PET-OMat-S (machine-learned potential) gives SnZrSe₂S₂ [Cmm2, no. 35] (periodic 4/4 multilayer) a formation energy of -0.7 eV/atom.
SevenNet-0+D3(BJ) (machine-learned potential) predicts that InAlSc₂N₄ [I4̄m2, no. 119] (periodic 1/1 multilayer) has a formation energy of -1.3 eV/atom.
MACE-MPA-0+D3(BJ) (machine-learned potential) predicts that orthorhombic SiS2 [Ibam] has a formation energy of -0.7 eV/atom. Experiment gives it a formation enthalpy of -250.6 kJ/mol (298 K).
r2SCAN predicts that TiNb₂CN₂ [Pm, no. 6] has a formation energy of -1.0 eV/atom.